Calculations on Sc3InO (Cmcm) with DFT-r2SCAN yield a resistivity–mean free path product along the worst axis of 58.1 ×10⁻¹⁶ Ω m².

With DFT-HSE06, we obtain for TlBa2YO5 (Cmc2_1) a calculated energy band gap of 2.49 eV.